{"compound": "monoclinic Ge10SSeTe8", "space_group": "C2/m", "method": "HSE", "calculated electronic band gap [eV]": 0.2}